Simulation summary

- C8H5CuN7O2 in P-1: r2SCAN+rVV10 shear modulus of elasticity 8.7 GPa, Young's modulus E 22.9 GPa, Poisson ratio (ν) 0.32, ρ 1.97 g/cc, hydrostatic bulk modulus 14.7 GPa, universal elastic anisotropy (A_U) 5.9